Calculated properties

Within r²SCAN+U, ZnMn12Al7Si11O44(AsO4) (space group P1) is found to have an energy of formation of -2.8 eV/atom.
The (10-1) surface of MgUHf22O24N16 (space group P1) was studied in DFT-r2SCAN, where its surface energy equals 1.3 J/m2.